Calculated properties

formula & symmetry & theory & density of states within about 0.2 eV of the Fermi level [states/eV per atom] \\
\hline
In₄Ir₅Hf & P4/mmm, No. 123 & OFR2 & 0.294 \\